Sn2PbSi (P-6m2, hexagonal), -1% uniaxial strain along [0001] | DFT-r2SCAN | frequency of the lowest Γ-point optical mode (negative values denote imaginary frequencies) 19.52 cm-1
YLuHgO2 (I4mm, tetragonal), on the lattice of YLuAgO2 | DFT-PBEsol | frequency of the lowest Γ-point optical mode (negative values denote imaginary frequencies) 69.07 cm-1
Cs2LiSb (F-43m, cubic) | DFT-PBEsol | frequency of the lowest Γ-point optical mode (negative values denote imaginary frequencies) 66.21 cm-1 | birefringence (ne − no) 0.000
Mg2ScIn (P4/mmm, tetragonal) | DFT-r2SCAN | frequency of the lowest Γ-point optical mode (negative values denote imaginary frequencies) 136.8 cm-1
CuBi2F8 (C2/m) | DFT-HSE06 | frequency of the lowest Γ-point optical mode (negative values denote imaginary frequencies) 37.24 cm-1
NaGeAs (P3m1) | DFT-PBEsol | frequency of the lowest Γ-point optical mode (negative values denote imaginary frequencies) 92.19 cm-1
La4Ag3Zn (P4/mmm, tetragonal), at 4 GPa | DFT-HSE06 | frequency of the lowest Γ-point optical mode (negative values denote imaginary frequencies) 42.53 cm-1
BaAs2Sb (C2/m, monoclinic) | DFT (LDA) | frequency of the lowest Γ-point optical mode (negative values denote imaginary frequencies) 29.19 cm-1
C40 WSi2, +0.5% uniaxial strain along [1-100] | MACE-MPA-0 (machine-learned potential) | frequency of the lowest Γ-point optical mode (negative values denote imaginary frequencies) 119.8 cm-1
CuAl2-type Ta2Ni, -1% biaxial strain in the (100) plane | SevenNet-l3i5 (machine-learned potential) | frequency of the lowest Γ-point optical mode (negative values denote imaginary frequencies) 85.89 cm-1
Zr3PdAl3Si2 (P-62m, hexagonal) | PET-OMat-S (machine-learned potential) | frequency of the lowest Γ-point optical mode (negative values denote imaginary frequencies) 101.9 cm-1
AlB2P2Sb (P3m1), on the lattice of GaB2P2Sb | DFT-HSE06 | frequency of the lowest Γ-point optical mode (negative values denote imaginary frequencies) 101.4 cm-1
Ca2SnO4 (Pbam, orthorhombic), +1.5% biaxial strain in the (001) plane | PET-MAD-S 1.6 (machine-learned potential) | frequency of the lowest Γ-point optical mode (negative values denote imaginary frequencies) 103.0 cm-1
zinc-blende SiGe (F-43m), +2.4% biaxial strain in the (111) plane | DFT-r2SCAN | frequency of the lowest Γ-point optical mode (negative values denote imaginary frequencies) 393.9 cm-1 | directionally averaged lattice thermal conductivity κL at room temperature 105.0 W/m-K | 300 K lattice thermal conductivity (LTC) transverse to the c axis 102.7 W/m-K | c-axis lattice thermal conductivity at room temperature 109.6 W/m-K | direction-averaged lattice contribution to the thermal conductivity at room temperature with every element isotopically pure 159.1 W/m-K
Sc2Zr2FeRuCo2 (I4mm, tetragonal) | DFT-r2SCAN | frequency of the lowest Γ-point optical mode (negative values denote imaginary frequencies) 122.6 cm-1
Ag3VSe4 (P-43m) | DFT-PBEsol | frequency of the lowest Γ-point optical mode (negative values denote imaginary frequencies) 38.85 cm-1 | birefringence (ne − no) 0.000
RbAgBr2 (P4/nmm, tetragonal) | MACE-MPA-0+D3(BJ) (machine-learned potential) | frequency of the lowest Γ-point optical mode (negative values denote imaginary frequencies) 18.30 cm-1
TaGa (Cmcm, orthorhombic) | DFT-PBEsol | frequency of the lowest Γ-point optical mode (negative values denote imaginary frequencies) 78.83 cm-1 | electron-phonon mass enhancement parameter λ 0.219 | electron mean free path (EMFP) at room temperature 14.00 nm
CuAlSnSe4 (I-4, tetragonal) | DFT-HSE06 | frequency of the lowest Γ-point optical mode (negative values denote imaginary frequencies) 64.89 cm-1
In4SnS3 (I4/mmm, tetragonal), on the lattice of In4GeS3 | DFT-r2SCAN | frequency of the lowest Γ-point optical mode (negative values denote imaginary frequencies) 38.03 cm-1
A15 Ta3Au, +0.5% uniaxial strain along [001] | EAM (force field) | frequency of the lowest Γ-point optical mode (negative values denote imaginary frequencies) 64.43 cm-1
RbCs4AuP2 (R-3m, rhombohedral) | HSE03 | frequency of the lowest Γ-point optical mode (negative values denote imaginary frequencies) 26.56 cm-1
NaSrCaInBr6 (R3, rhombohedral) | DFT-r2SCAN | frequency of the lowest Γ-point optical mode (negative values denote imaginary frequencies) 40.23 cm-1 | relative permittivity εr (electronic contribution, averaged over directions) 3.165 | directionally averaged long-wavelength refractive index 1.779 | birefringence (ne − no) -0.018
Sc2N (P6_3mc, hexagonal) | PET-OMat-S (machine-learned potential) | frequency of the lowest Γ-point optical mode (negative values denote imaginary frequencies) 48.37 cm-1
In3Te4 (R-3m, rhombohedral), +0.5% biaxial strain in the (0001) plane | rVV10 | frequency of the lowest Γ-point optical mode (negative values denote imaginary frequencies) 14.61 cm-1
MoIr (P4/mmm, tetragonal) | DFT-r2SCAN | frequency of the lowest Γ-point optical mode (negative values denote imaginary frequencies) 137.5 cm-1
ScCo4Zn (F-43m, cubic), +1.5% uniaxial strain along [111] | PET-OMat-S (machine-learned potential) | frequency of the lowest Γ-point optical mode (negative values denote imaginary frequencies) 119.0 cm-1
TaMo3 (Immm, orthorhombic), +4.5% shear strain between [010] and [001] | MACE-MPA-0 (machine-learned potential) | frequency of the lowest Γ-point optical mode (negative values denote imaginary frequencies) 154.5 cm-1
Cs2MgI2Cl2 (I4/mmm, tetragonal), -0.75% uniaxial strain along [100] | DFT-PBEsol | frequency of the lowest Γ-point optical mode (negative values denote imaginary frequencies) 35.14 cm-1 | relative permittivity εr (electronic contribution, averaged over directions) 3.290 | directionally averaged long-wavelength refractive index 1.814
ordered AlAs0.2Sb0.8 (R3m, rhombohedral), +0.75% shear strain between [0001] and [11-20] | DFT-HSE06 | frequency of the lowest Γ-point optical mode (negative values denote imaginary frequencies) 40.96 cm-1
TlNaS (P4/nmm, tetragonal) | PET-OMAD-S+D3(BJ) (machine-learned potential) | frequency of the lowest Γ-point optical mode (negative values denote imaginary frequencies) 48.64 cm-1
ordered In0.25Ga0.75P0.75As0.25 (R3m, rhombohedral) | CHGNet 0.3.0+D3(BJ) (machine-learned potential) | frequency of the lowest Γ-point optical mode (negative values denote imaginary frequencies) 21.04 cm-1